| crystal | symmetry | case | functional | remark | result |
|---|---|---|---|---|---|
| WMoS4 | - | sheet, +3.2% uniaxial strain along a shortest lattice vector | PET-OMat-S+D3(BJ) (machine-learned potential) | - | energy relative to the unstrained cell 10.56 meV/atom; uniaxial stress, positive in tension 3.538 N/m |
| LiCuIn2Te4 | I-4 | - | optB88-vdW | - | hole mass (harmonic mean over directions) 0.206 m_e |
| ZrSSe | - | freestanding sheet | r2SCAN+rVV10 | - | ionization energy 6.21 eV |
| Ge2Ga2S5 | No. 164 | - | DFT-LDA | - | volume 18.2 Å³/atom |
| Ca2TiMoO6 | Fm-3m | - | r²SCAN | doubtful: it includes the strain energy of another functional's geometry | energy of formation -2.98 eV/atom |
| BaHfO2F2 | R3m | - | GGA-PBE | doubtful | computed band gap 4.58 eV |
| ScInN2 | No. 156 | - | PET-OMAD-S (machine-learned potential) | - | bulk modulus 139 GPa |
| SbB5P6 | No. 38 | - | TPSS | - | density of states within about 0.4 eV of the Fermi level 0.276 states/eV per atom |
| cubic TiS2 | Fd-3m | +0.75% biaxial strain in the (001) plane | PET-OMAD-S+D3(BJ) (machine-learned potential) | - | lowest optical phonon at the zone centre (negative if imaginary) 114.6 cm⁻¹ |
| AlBiO3 | No. 160 | -2.4% biaxial strain parallel to (0001) | r²SCAN | - | volume 10.7 Å³/atom |
| Mg6S5Se | No. 156 | - | PBE+D3(BJ) | - | volume 22.8 Å³/atom |
| Ga3InAs3Sb | No. 38 | +1.5% shear deformation between [010] and [100] | GGA-PBEsol | - | computed band gap 0.00 eV |